HSE run on Mn₃Fe₃Ni₄ (P4/mmm) finished: net magnetization = 2.22 μ_B/atom
SG4 run on In₅Te₂Se₂S (R3m), (112̄0) face, 8.3 Å thick finished: electronic density of states near the Fermi level (within about 0.2 eV) = 0.262 states/eV per atom
HISS run on KSrRhH6 (F-43m), (110) surface, 5.4 Å film finished: EA = 1.07 eV
PET-MAD-S 1.6 (machine-learned potential) run on Ti₂GaC MAX phase, Pb-on-Ti substitution, 1 out of 16 finished: substitution energy E_sub = 4.71 eV
LDA run on Ir₂Co₅ (R3̄m) finished: electronic density of states near the Fermi level (within about 0.4 eV) = 1.415 states/eV per atom, spin polarization near E_F = -20.88 %, maximum atom-resolved spin moment = 1.644 μ_B
r²SCAN run on Cu₃AgCd₂Ge₂S₂Te₆ (P1) finished: enthalpy of mixing ΔH_mix from the Cm end members Cu₂CdGeSTe₃ and Ag₂CdGeSTe₃ = 3.334 meV atom⁻¹
HISS run on Cd₅S₂Te₃ (Imm2), (100) face, 8.8 Å thick finished: ionization energy = 6.37 eV
MS0 run on GaAlSb₂ (I4̄2d), (110) face, 8.7 Å thick finished: EA = 4.01 eV
HSE06+D3(BJ) run on Sn₃GeS₄Se₄ (P222) (remark: doubtful: it includes the strain energy of another functional's geometry) finished: enthalpy of mixing ΔH_mix from the Pccm end members SnSSe and GeSSe = 8.810 meV atom⁻¹
r²SCAN run on BiSb₃SeTe₅, nanosheet finished: a = 4.279 Å, cell parameter along the b axis = 7.417 Å, thickness between the outermost atoms = 7.527 Å
r²SCAN+D3(BJ) run on BeHg₃S₄ (I4̄2m) finished: volume per atom = 22.1 Å^3/atom
PET-MAD-S 1.6 (machine-learned potential) run on Zr₂BiAs (P6₃/mmc), Cd-on-Bi substitution, 1 out of 8 finished: substitution energy E_sub = 1.45 eV